DFT results

C6H12N2PdS4 (P-1), (100) in-plane biaxial strain of -3%, no out-of-plane cell relaxation
functional: optB88-vdW
computed smallest direct gap: 2.244 eV

Sn3HfSSe7 (Cm), ε_[010] = +1%, uniaxial
functional: r2SCAN+rVV10
computed smallest direct gap: 0.655 eV

zirconium platinum phosphide (Zr3Pt4P4) (I-42m)
functional: TASK
computed smallest direct gap: 1.310 eV

lanthanum zirconium niobium oxide (LaZrNbO6) (P-31c)
functional: WC
computed smallest direct gap: 3.892 eV